compound  space group  system  method  result
Sn2Se  P63/mmc  -  r²SCAN  V/N 26.5 Å^3/atom
Ti4PtGa  I422  +0.8% biaxial strain in the (110) plane  r²SCAN  DOS within ~0.2 eV of EF 1.234 states/eV per atom; E_strain 0.581 meV/atom; avg. in-plane stress (+ = tension) 0.833 GPa